First-principles data

| Crystal | System | Functional | Remark | Conduction-band offset from the electrode Fermi level (P away from the interface) [eV] | Φn (P pointing toward the interface) [eV] | EF − EV at the interface that the polarisation points away from [eV] | Hole barrier height for polarization directed toward the interface [eV] |
|---|---|---|---|---|---|---|---|
| tetragonal P4mm BaTiO₃(001) ferroelectric capacitor with Al(001) electrodes under short-circuit boundary conditions | 17 cation planes thick, ending in BaO, fcc Al strained to fit the film, started as one domain, polarity named as it started | HSE06 band edges on the r2SCAN+rVV10 line-up | this method missed its lab check; the film split into two opposed domains, so its polarization and field are only means; an electrode reconstructed; sensitive to spin; carriers spilled into the film in r2SCAN+rVV10, so barriers and fields reflect a pinned band edge, not the interface; rough, as the potential in the film isn't linear | 0.01 | -0.01 | 3.27 | 3.29 |